Computed values

Q: What does r²SCAN+rVV10 give for a surface Co atom (bonded to 9 Co, and to 2 C and Ru of the adsorbate; 0.1 Å above the adsorbate-free surface's top heavy atom) beside intact adsorbed (benzene)(1,3-cyclohexadiene)ruthenium on adsorbate-free Co(0001) (1.19 nm⁻² coverage) (remark: partly dissociated, with a bond stretched by over 18%)?
A: The shortest Co–Co bond length is 2.47 Å, the maximum bond distance r$_{max}$(Co–Co) is 2.49 Å, the d(Co–C_ads) is 2.03 Å and the d(Co–Ru_ads) is 2.88 Å.